When Na₂AuAs (Cmcm, orthorhombic) is calculated with HSEsol, the E_form is -0.52 eV atom⁻¹. When CsAcSiS₄ (P2₁2₁2₁, orthorhombic) is calculated with HSEsol, the E_form is -1.69 eV atom⁻¹.